According to DFT (LDA), tetragonal P42/nmc Hf0.25Zr0.75O2 with Y substituting 12.5% of the cation sites and charge-compensating vacancies on 3.12% of the O sites (zero pressure, one Zr21Hf7Y4O62 SQS) (remark: not checked against measurements) has a mean high-frequency relative permittivity of 5.32.

At the PBEsol + Boltzmann transport with a constant mean free path level, HfCuSi (space group Pnma) (geometry optimized at the r²SCAN level, axis convention b < a < c) (remark: the same calculation in r2SCAN missed its lab check) shows an ordinary low-field Hall coefficient R_H for B ∥ a at 295 K (negative for electrons) of 2.92 ×10⁻¹⁰ m³/C, an ordinary low-field Hall coefficient R_H for B ∥ b at 295 K (negative for electrons) of 3.60 ×10⁻¹⁰ m³/C, a R_H (ordinary, B → 0, B ∥ c, T = 295 K, negative if electron-like) of 1.48 ×10⁻¹⁰ m³/C and an ordinary ⟨R_H⟩ (295 K, B → 0, orientation average) of 2.67 ×10⁻¹⁰ m³/C.

At the r²SCAN+rVV10 level, the reaction Si-O + H2O → Si-OH + H-O of one molecule with one Si-O bond in densified a-SiO2 (attack on the Si of an SiO4 unit at one 1.65 Å bond chosen for a low saddle point, leaving O shared by 2 Si with a bridging angle of 123°) (remark: the glass is a bond-switching model) shows a zero-point energy correction to the pre-reaction complex energy (relative to the free gas and the empty glass) of 0.13 eV, a zero-point energy correction to the transition-state energy relative to the free gas and the empty glass of 0.00 eV and a zero-point energy correction to the reaction energy (relative to the free gas and the empty glass) of 0.11 eV.

At the ωB97M-V//ωB97X-D3(BJ) level, gaseous S(OH)2 (name: dihydroxosulfur) shows an energy change of the cation on relaxation from the neutral geometry of -0.51 eV.

At the ωB97M-V/SMD//B3LYP-D4 level, the first activated complex in the rupture of the Ge-Si bond of the SiGe model cluster Ge(SiH3)(OH)2-SiH3 by the F⁻ anion in aqueous medium (1 further explicit water, etchant at 1 mol/L, associative path; at this point: Ge-F forms) shows a Ge(central)–Si(leaving) Wiberg index of 0.94, a central Ge atomic charge (IAO) of 0.88 e, a net atomic charge of the leaving Si from IAO population analysis of 0.40 e and a Wiberg bond order of the Ge–F bond being formed of 0.06.

According to r²SCAN+rVV10//rev-vdW-DF2, scission of surface-bound WO(C2H4)Cl3 into surface-bound WOCl3 and C2H4 on W(110) (remark: the same calculation in rev-vdW-DF2 missed its lab check; a bond is so stretched that an adsorbate may be little more than its pieces; the barrier may be far too high, as the path may not begin at the reactant's lowest pose; only an estimate, as no saddle converged) has an activation energy from the adsorbed reactant of 1.54 eV.

At the PBE0-D3(BJ) level, gaseous Al(iBu)3 shows a distance from the central Al to the ligand C atom of 1.970 Å, an IAO atomic charge at the Al center of 1.08 e and a Bader charge of the central Al atom of 2.28 e.

According to r²SCAN-D4//ωB97X-D3(BJ), gaseous GaHCl2 (name: dichlorohydridogallium) (remark: not checked against measurements) has an adiabatic ionisation energy of 10.71 eV, an E(neutral) − E(anion) with both at the neutral equilibrium geometry of 0.29 eV, an adiabatic electron affinity E_ea of 1.39 eV and a vertical detachment energy (VDE) of the anion of 2.55 eV.